Computed values

## NiNb6As2 in P-62m, #189
DFT-r2SCAN results
unscreened plasma energy of free electrons: 2.92 eV
least unscreened plasma energy over polarisations: 2.75 eV
lowest plasmon: 20.05 eV
sunlight absorbed by an opaque piece: 40 %
daylight through a 10 nm film: 18 %
width of hyperbolic range: 0.00 eV

## LaY3Pd4 in Pm
DFT-r2SCAN results
unscreened plasma energy of free electrons: 3.23 eV
least unscreened plasma energy over polarisations: 2.64 eV
lowest plasmon: 11.19 eV
plasmonic quality −ε1/ε2 at 633 nm: 0.12
sunlight absorbed by an opaque piece: 44 %
daylight through a 10 nm film: 32 %

## Ca2Ga3Al2 in C2/m
DFT-r2SCAN results
unscreened plasma energy of free electrons: 4.53 eV
least unscreened plasma energy over polarisations: 3.05 eV
lowest plasmon: 13.06 eV
plasmonic quality −ε1/ε2 at 633 nm: 0.02
sunlight absorbed by an opaque piece: 38 %
daylight through a 10 nm film: 17 %

## GaTi2 in P63/mmc, #194
DFT-r2SCAN results
unscreened plasma energy of free electrons: 2.37 eV
least unscreened plasma energy over polarisations: 1.84 eV
lowest plasmon: 16.99 eV
sunlight absorbed by an opaque piece: 45 %
daylight through a 10 nm film: 22 %
width of hyperbolic range: 0.00 eV